{"formula": "orthorhombic Nb2WCN2", "sg": "Amm2", "case": "shear strain of +4.5% between the [010] and [001] directions", "xc": "r2SCAN+SOC", "density of states within about 0.2 eV of the Fermi level [states/eV per atom]": 0.144, "energy relative to the unstrained cell [meV/atom]": 13.86, "shear stress [GPa]": 9.277}
{"formula": "orthorhombic TiNbCN", "sg": "Pmm2", "xc": "AM05", "density of states within about 0.2 eV of the Fermi level [states/eV per atom]": 0.759, "mean Fermi velocity [10⁵ m/s]": 2.582}
{"formula": "rhombohedral NbPdS2", "sg": "R-3m", "xc": "PBEsol", "density of states within about 0.2 eV of the Fermi level [states/eV per atom]": 0.300, "mean Fermi velocity [10⁵ m/s]": 4.996, "shear modulus (Hill average) [GPa]": 51.35, "Young's modulus (Hill average) [GPa]": 135.4, "elastic constant C11 [GPa]": 173.6, "elastic constant C12 [GPa]": 48.59}
{"formula": "trigonal Ti2TaMo3", "sg": "P3m1", "xc": "optB88-vdW", "density of states within about 0.2 eV of the Fermi level [states/eV per atom]": 1.176}
{"formula": "monoclinic Nb2TiMo", "sg": "C2/m", "xc": "r2SCAN", "density of states within about 0.2 eV of the Fermi level [states/eV per atom]": 1.220, "mean Fermi velocity [10⁵ m/s]": 4.519, "Drude plasma energy (mean over directions) [eV]": 7.056, "resistivity times mean free path, ρλ (mean over directions) [10⁻¹⁶ Ω m²]": 5.435}
{"formula": "hexagonal tungsten monophosphide (WP)", "sg": "P-6m2", "xc": "r2SCAN", "density of states within about 0.2 eV of the Fermi level [states/eV per atom]": 0.367, "mean Fermi velocity [10⁵ m/s]": 7.005, "Drude plasma energy (mean over directions) [eV]": 6.002, "Drude plasma energy (in the basal plane) [eV]": 5.598, "Drude plasma energy (along c) [eV]": 6.737, "resistivity times mean free path, ρλ (mean over directions) [10⁻¹⁶ Ω m²]": 10.56}
{"formula": "trigonal Ga3AlAs2Bi2", "sg": "P3m1", "case": "using the Ga3AlAs2Sb2 cell parameters", "xc": "r2SCAN", "density of states within about 0.2 eV of the Fermi level [states/eV per atom]": 0.076}
{"formula": "orthorhombic Zr2CN", "sg": "Pmma", "xc": "rSCAN", "density of states within about 0.2 eV of the Fermi level [states/eV per atom]": 0.370}